[GGA-PBEsol] InGa2PSb2 (100) in I-4m2, 6.4 Å film: surface energy = 0.5 J m⁻²
[BLYP] ZrTiSi2 in P21/m, (010) surface, 5.5 Å film (remark: doubtful: it includes the strain energy of another functional's geometry): surface energy = 1.3 J m⁻²
[GGA-PBEsol] BaSrBi (100) in I4/mmm, 5.1 Å film: surface energy = 0.3 J m⁻²
[revPBE] CoAl (10-10) in R-3m, 4.6 Å film: electronic density of states near the Fermi level (within about 0.2 eV) = 0.683 states/eV per atom, spin polarization around the Fermi energy = -22.55 %, maximum local spin moment = 1.445 μB
[MACE-MPA-0 (machine-learned potential)] ScAlO3 in R3c: enthalpy of formation = -3.4 eV/atom
[PBE+U] ScCu3In2O6 in C2/m, (010) surface, 14.8 Å film: ionisation energy = 4.4 eV
[DFT-LDA] CoSn2 (101) in I4/mcm, 10.2 Å film: electronic density of states near the Fermi level (within about 0.2 eV) = 0.746 states/eV per atom
[HSE06@PBE] rhombohedral perovskite BiAlO3 (11-20), 5.4 Å film: theoretical minimum direct energy gap = 3.714 eV
[GGA-PBE] MnP-type NiGe (100), 13.5 Å film: theoretical bandgap = 0.0 eV
[GGA-PBE] Zr2Ti2NbN5 in Immm: electronic density of states near the Fermi level (within about 0.2 eV) = 0.402 states/eV per atom
[DFT-LDA] GaBP2 in P3m1, neutral P vacancy (next to 3 B and 1 Ga), 36-atom cell (remark: doubtful): cell spin magnetic moment = 0.001 μB, maximum local spin moment = 0.000 μB
[PET-MAD-S 1.6 (machine-learned potential)] Li4CdP2 in R-3m: compression modulus = 33 GPa
[GGA-PBEsol] NiCu2Al in P2/m, Au substituting for Cu (next to 2 Al, 6 Cu and 4 Ni), under +3.6% of biaxial strain in the (010) plane (on the ordered crystal's own axes), 12.5% Au: electronic density of states near the Fermi level (within about 0.4 eV) = 0.451 states/eV per atom
[SevenNet-l3i5 (machine-learned potential)] LiNbO2 in P63/mmc, neutral Li_i, under +1% of biaxial strain in the (0001) plane, 32-atom cell, from the pure elements: formation energy E_f = 0.7 eV
[GGA-PBEsol] ordered CdS0.5Se0.5 in P3m1, neutral Se_S (site 1 of 2), 32-atom cell: average outward relaxation of the first-neighbor shell around the defect = 0.078 Å, greatest distance moved by any host atom = 0.091 Å
[GGA-PBE] vacancy-ordered double perovskite Cs2HfI6, neutral V_Cs, 36-atom cell: average outward relaxation of the first-neighbor shell around the defect = 0.037 Å, greatest distance moved by any host atom = 0.039 Å